DFT results

Task: estimate the TASK on r²SCAN geometries result for GaP (F-43m) with Sn on 6.25% of the Ga sites (1.5×10²¹ cm⁻³) (periodic array of neutral dopants, at the undoped r2SCAN lattice, no spin-orbit coupling) (remark: the same calculation in HSE06 missed its lab check; the mass is rough, as the band is strongly mixed; the sampled k-points may miss some valleys).
Answer: electron conductivity effective mass 0.410 m0 and intraband plasma frequency 2.28 eV

Q: What does r²SCAN give for Li_Zn–Li_i in B4 zinc(II) oxide (charge 0, Cs symmetry, local vibrational mode: the 8th highest of 8, in a phonon gap) (remark: the structure may be metastable in r2SCAN)?
A: The kinetic energy distribution (KED) fraction for one zinc atom 2.66 Å from the defect's lithium is 0.03 and the kinetic energy distribution (KED) fraction for one zinc atom 2.48 Å from the defect's lithium is 0.03.

Task: estimate the HISS result for a Si vacancy with added 2 H near the interface of pseudomorphic Si0.75Ge0.25 on Si(001) (3.4 Å into the Si0.75Ge0.25 from interface 1) (remark: one site in one model; not checked against measurements).
Answer: binding energy of 2 H relative to free atoms (positive = bound), in charge state -2 before and after 5.35 eV, energy to remove 2 H atoms to the free-atom limit, Fermi level at the top of the Si0.75Ge0.25 valence band 6.37 eV and energy gained on binding 2 isolated hydrogen atoms, Fermi level at the CBM of Si0.75Ge0.25 5.56 eV

Q: What does harmonic transition-state theory on rev-vdW-DF2 give for the reaction Co(tmeda)Cl2* → Co(tmeda)Cl* + Cl* on Si-terminated CoSi2(111) precovered with 5.4 CH3 per nm² (1.49 nm² cell, tmeda: tetramethylethylenediamine) (remark: this method missed its lab check on clean surfaces' barriers; the surface itself rearranges; the barrier may be too low, as DFT didn't follow the whole path; any barrier to entering the layer is left out; may be too fast, as any rise to the separated fragments isn't counted)?
A: The log10(sr) at 300 °C, with sr the reactive sticking coefficient without blocking by the layer is 0.0.

Q: What does PBEsol ΔSCF on r²SCAN geometries give for an O atom (bonded to 1 Al at 1.81 Å and 2 Hf at 1.96 to 2.12 Å; bonded to the added Al; 2.0 Å into the monoclinic HfO2(001) from the electrode's outer plane) at Al on Ta's site (0.3 Å outside the electrode's outer plane) in a stack of monoclinic HfO2(001) between TaN(001) electrodes (remark: atoms' shifts narrowly missed their lab check; one small model of the interface; the stack has a lower, rebuilt form; includes a wider rearrangement of the stack)?
A: The defect-induced shift in the O 1s binding energy of the same atom is 0.79 eV, the initial-state O 1s binding energy shift relative to the same atom in the defect-free structure is 0.46 eV and the core-hole screening contribution to the O 1s shift with respect to the same atom in the absence of the defect is 0.33 eV.

Q: What does HSE06 ΔSCF on r²SCAN geometries give for P_N–v_Ga in hexagonal gallium(III) nitride (charge -3, atom: Ga with 3 N at 1.97 to 1.98 Å and 1 P at 2.23 Å, 2.2 Å from the defect) (remark: such values missed their lab check, which had only other elements)?
A: The ΔEB(Ga 2p) relative to the perfect crystal is -1.49 eV.

Q: What does r²SCAN on HSE06 geometries give for a Pt_Al center in wurtzite aluminum nitride (No. 186) (charge +2, spin 1/2, about Cs symmetry, nucleus: Al with 4 N at 1.85 to 1.94 Å, 2.97 Å from the atom with the most spin, mean of 2 alike) (remark: the isotropic part lacks core polarization)?
A: The isotropic hyperfine parameter a for ²⁷Al is -5.20 MHz and the axial part b of the aluminum-27 hyperfine interaction (A∥ = A_iso + 2b) is 0.41 MHz.

Task: estimate the PBEsol on r²SCAN+rVV10 geometries result for the short-circuited Al(111)/Pca2_1-Hf0.5Zr0.5O2(001)/Al(111) heterostructure (8 cation planes thick, ordered alloy, fcc Al strained to fit the film, abrupt single-domain model, polarization counted from cubic fluorite) (remark: the same calculation in r2SCAN+rVV10 missed its lab check; the electrode is strained by up to 6.9%; includes any change in the interface's bonding).
Answer: n-type Schottky barrier for P away from the electrode relative to P toward it -0.18 eV

Task: estimate the r²SCAN result for an extra Li atom in amorphous HfSiO4 (charge +1, Fermi level at mid-gap, mean over cells' lowest sites) (remark: not checked against measurements; a learned potential made the glass; the glass settled further in some cells).
Answer: heat of solution relative to bulk Li -2.78 eV and solution energy (atomic Li reference) -4.36 eV

Q: What does r²SCAN on HSE06 geometries give for Ti_Zr–Y_Zr in baddeleyite (zirconium dioxide) (charge 0, spin 1/2, about C1 symmetry, nucleus: Ti with 6 O at 1.85 to 2.14 Å, part of the defect, 2.85 Å from the atom with the most spin) (remark: not checked against measurements; a lower, rearranged state exists)?
A: The nuclear quadrupole coupling constant CQ of ⁴⁷Ti is -14.2 MHz.

Task: estimate the HSE result for interstitial vanadium (V, which isn't a vacancy) in zinc-blende SiGe (F-43m) (an ordered alloy, charge +2, spin 3/2, about Td symmetry, nucleus: Ge with 4 Si at 2.40 to 2.46 Å and 1 V at 2.82 Å, 2.82 Å from the atom with the most spin, mean of 6 alike) (remark: the isotropic part lacks core polarization).
Answer: isotropic ⁷³Ge hyperfine constant -0.18 MHz and anisotropic ⁷³Ge hyperfine coupling constant b (A∥ = a + 2b) -1.26 MHz

Task: estimate the RPBE//rev-vdW-DF2 result for the reaction H2O* → OH* + H* on Ru(0001) precovered with 1.3 hfac per nm² (1.59 nm² cell, hfac: hexafluoroacetylacetonate) (remark: the barrier may be too high, as the path starts above the reactants' lowest state; any barrier to entering the layer is left out).
Answer: transition-state energy relative to the gas-phase reactant 0.77 eV